Compound & Space group & System & Method & Remark & Result \\
\hline
cubic CaF$_2$ & - & interstitial Ru & DFT-HSE06 & a lower state may be missing; a further charge may be stable; the carriers may be the host's own; a charge may not be stable; this method missed its lab check & maximum stable charge state, q$_{max}$ 4 e \\
gaseous TiCl(OMe)2⁻ & - & triplet, anion of: chlorodimethoxotitanium & ωB97M-V//ωB97X-D3(BJ) & the singlet is spin-contaminated, so the true gap may differ much; a ground state's spin is unsure & triplet-to-singlet electronic energy change 0.06 eV \\
hydrogenated amorphous silicon carbonitride (SiCN:H) with 39% H (modelled as Si36N22C28H54) & - & reaction Si-C + CH3OH → Si-OCH3 + H-C of one molecule with one Si-C bond, at one 1.96 Å bond picked for a low transition state, with the attacked Si bonded to 1 N and 3 C, and the leaving C to 1 H and 3 Si at angles of 102°, 111° and 121° to the bond, with the molecule beside it, before it reacts & r2SCAN+rVV10 & the glass is a bond-switching model & Si(attacked)–C(leaving) distance 1.96 Å; d(Si–O) between the attacked atom and the O from the molecule 3.39 Å; distance between the O of the molecule and the transferred H 0.97 Å; distance d(C–H) between the leaving and transferred atoms 3.83 Å \\
gaseous FeS2 & - & name: iron disulfide & B2GP-PLYP-D3(BJ)//ωB97X-D3(BJ) & not checked against measurements; a ground state's spin is unsure & vertical ionization potential 9.33 eV; AIE (cation rearranges) 7.10 eV; VEA 3.04 eV; EA_ad 3.65 eV \\
one Al atom filling a single Si vacancy 2.1 Å beneath the Sc-terminated (010) facet of ScSi & - & axes c < a < b & BEEF-vdW on rescaled rev-vdW-DF2 geometries & the same calculation in rev-vdW-DF2 missed its lab check on pure metals; run without spin, though it may be magnetic & formation energy of substitutional Al on the Si site (referenced to the elemental solids) 0.76 eV \\
4H-SiC & #186 & P substituting for Si, 4H phase, silicon k position, q = +1, 1×10²⁶ defects/m³, orientation-averaged, no scattering by free electrons or holes & PBEsol (partly with r2SCAN force constants) + T-matrix and Boltzmann transport & the same calculation in r2SCAN missed its lab check on dopants that give free carriers; the defect's scattering is probably a little low & 200 K lattice thermal conductivity 857 W/mK; 400 K lattice thermal conductivity 261 W/mK; 600 K lattice thermal conductivity 152 W/mK \\
gaseous WClBr2 & - & name: dibromochlorotungsten & ωB97M-V//ωB97X-D3(BJ) & - & W 5d character of the orbital vacated on vertical ionization 73 %; Cl 3p character of the orbital vacated on vertical ionization 16 %; Br 4p character of the orbital vacated on vertical ionization 9 %; RMS radius of the vertically ionized orbital 1.6 Å \\
gaseous AlMe2Cl⁻ & - & doublet, anion of: chlorodimethylaluminium (DMAC) & ωB97X-D3(BJ) & - & Hirshfeld charge on Al 0.08 e; Hirshfeld fragment charge per coordinated methyl group -0.34 e; Hirshfeld charge on Cl -0.39 e; Hirshfeld spin on Al 0.76; Hirshfeld spin on each CH₃ ligand 0.09; Hirshfeld spin on Cl 0.06 \\
layered hexagonal AlN doped with 33.3 cat% Er, held flat & - & stress-free, Al$_{32}$Er$_{16}$N$_{48}$ SQS supercell, one configuration & DFT-r2SCAN & the same calculation in HSE06 missed its lab check; 4f levels left out & computed band gap E$_g$ (counting any defect levels) 1.88 eV \\
SiBCN glass (H atomic fraction 8%, model stoichiometry Si$_{28}$B$_{24}$N$_{54}$C$_8$H$_{10}$) & - & one N2 molecule & rev-vdW-DF2 on r2SCAN+rVV10 geometries & not checked against measurements; the glass is a bond-switching model; for the intact gas, which may also react with the glass; in some cells what the saddle joins is unconfirmed, or the top is approximate, as no saddle converged, or counted from a lower form of the glass & median permeation activation energy E$_P$ (5 cells, maximum along the most favorable pathway through the glass, measured from the free gas) 1.39 eV \\
amorphous phase of In-Ga-Zn-O with 2:1:2 cation stoichiometry & - & O atom (bonded to 1 In, 1 Ga and 2 Zn; 3.64 Å from the defect) at interstitial H (charge +1; as a hydroxyl; nearest metals Ga at 2.3 Å, Zn at 2.4 Å, Ga at 2.5 Å, Ga at 2.9 Å and In at 3.3 Å) & DFT-r2SCAN & such values missed their lab check; a learned potential made the glass; includes a lasting rearrangement of the glass & NQCC C_Q for ¹⁷O -1.56 MHz; electric-field-gradient (EFG) asymmetry η 0.17 \\
amorphous Si3N4 with 4.3 NH2 and 4.3 NH per nm², carrying the product of Ru(tmm)(CO)3 → Ru(tmm)(CO)2* + CO & - & reaction Ru(tmm)(CO)2* + H2 → Ru(tmm)(CO)2(H2) (which leaves the surface), 1.16 nm² cell & optB88-vdW//r2SCAN+rVV10 & not checked against measurements; a higher saddle may lie on the way; its edge-sharing tetrahedra may be unusually reactive; one patch of a glass that a learned potential made; the slab has a lower form & E$_a$ from the adsorbed state 0.93 eV; ΔE$_{TS}$ (vs. separated reactants) 0.81 eV \\
amorphous phase of In-Ga-Zn-O with 2:1:1 cation stoichiometry & - & O atom (bonded to 2 In and 1 Ga at 1.80 to 2.15 Å) (the higher in coupling of 2 such), undefected host, quenched structure no. 3 & LAK on r2SCAN geometries & such values missed their lab check; a learned potential made the glass & NQCC C_Q for ¹⁷O 5.20 MHz \\
epitaxial Mo lattice-matched in-plane to TiN(111), with a full layer of O at the positions of the next N atoms & - & 2 atomic layers thick & r2SCAN+rVV10 & an idealized termination & work function (WF) 4.20 eV; nearest-neighbor distance from the first layer to substrate O 2.17 Å; atoms-in-molecules (AIM) charge per atom of the first layer 0.33 e; layer-resolved Hirshfeld spin moment per atom of the top layer, absolute value 0.00 μB; surface-layer d-band centre with respect to the Fermi level -0.06 eV \\
oxygen vacancy (V_O) in amorphous indium gallium oxide with In:Ga = 1:1 & - & mean of the values at the individual sites & DD-PBE0 & a learned potential made the glass; not checked against measurements; in r2SCAN it would probably ionise first at most sites; a larger cell would probably lower r2SCAN's barrier at most sites & E$_m$,min for one vacancy hop, q = 0 1.87 eV \\
amorphous In-Ga-Zn oxide (In:Ga:Zn = 2:2:1) & - & Ga atom (with a share of the trapped electrons; neighbours O at 1.92, 1.95 and 2.05 Å; nearest metal In at 2.72 Å; 3.22 Å from the defect) at interstitial H (charge -1; as a hydroxyl; nearest metals Zn at 2.6 Å, In at 2.7 Å, In at 2.8 Å, In at 3.0 Å and Ga at 3.2 Å) & HSE06 ΔSCF on r2SCAN geometries & not checked against measurements; a learned potential made the glass; metals trap two of the electrons, and in HSE06 such forms are almost never as stable as charge +1; includes a lasting rearrangement of the glass; without the cell's charged background, about 0.2 eV higher per unit of positive charge & Ga 2p core-level shift (CLS) from the mean Ga binding energy in the pristine film -0.63 eV \\